First-principles data

Task: estimate the r2SCAN result for TiSb [P213].
Answer: electronic DOS in a window of about ±0.4 eV centered on the Fermi energy 0.558 states/eV per atom

Q: What does r2SCAN give for Cr replacing vanadium (Cr(V)) (8-fold site) in V₇Sn [I4/mmm, tetragonal] (1 in 28)?
A: The electronic DOS in a window of about ±0.4 eV centered on the Fermi energy is 1.081 states/eV per atom.

Task: estimate the r2SCAN+SOC result for Hf8Si [I4/mmm].
Answer: electronic DOS in a window of about ±0.4 eV centered on the Fermi energy 0.950 states/eV per atom

Task: estimate the r2SCAN+SOC result for ordered V₃W₀.₅Mo₀.₅ [Amm2, orthorhombic].
Answer: electronic DOS in a window of about ±0.4 eV centered on the Fermi energy 1.235 states/eV per atom

Task: estimate the r2SCAN result for a neutral vacancy on the Sc sublattice (VSc) (next to 2 P, 1 S and 3 Sb) in Sc₄Sb₂PS [P2/m, monoclinic] (32-atom cell).
Answer: electronic DOS in a window of about ±0.4 eV centered on the Fermi energy 0.301 states/eV per atom

Task: estimate the vdW-DF-C09 result for a neutral Sc-on-Ti antisite defect (ScTi) in Ba₃ScTi₂O₉ [P-3m1, trigonal] (30-atom cell).
Answer: electronic DOS in a window of about ±0.4 eV centered on the Fermi energy 0.641 states/eV per atom and largest atomic spin magnetic moment 0.008 μ_B

Task: estimate the r2SCAN result for Sn replacing Al (SnAl) in Co₃Al₂Si [P4/mmm, tetragonal] (1 in 8).
Answer: electronic DOS in a window of about ±0.4 eV centered on the Fermi energy 0.298 states/eV per atom, spin polarization near E_F 42.81 %, net spin magnetic moment per cell 6.851 μ_B and largest atomic spin magnetic moment 0.737 μ_B

Q: What does r2SCAN give for YCu₂Al₃ [P6/mmm, hexagonal]?
A: The electronic DOS in a window of about ±0.4 eV centered on the Fermi energy is 0.251 states/eV per atom.

Q: What does r2SCAN give for Hg replacing Al (HgAl) in CoAgAl₂ [P-3m1, trigonal] (1 in 18)?
A: The electronic DOS in a window of about ±0.4 eV centered on the Fermi energy is 0.362 states/eV per atom, the spin polarization near E_F is -17.97 %, the net spin magnetic moment per cell is 9.964 μ_B and the largest atomic spin magnetic moment is 1.348 μ_B.

Task: estimate the r2SCAN result for a neutral V-on-Si antisite (next to 8 Mo and 2 Si) in TaVMo8Si6 [C2] (32-atom cell).
Answer: electronic DOS in a window of about ±0.4 eV centered on the Fermi energy 0.650 states/eV per atom

Task: estimate the HSE06 result for Ge replacing Sn (GeSn) (site 1 of 3) in ordered Sn₁.₅Si₅.₅C [P3m1, trigonal] (1 in 9).
Answer: electronic DOS in a window of about ±0.4 eV centered on the Fermi energy 0.053 states/eV per atom

Task: estimate the PBEsol result for Se replacing Te (SeTe) in Ag₃GaTe₄ [I-42m, tetragonal] (1 in 16).
Answer: electronic DOS in a window of about ±0.4 eV centered on the Fermi energy 0.552 states/eV per atom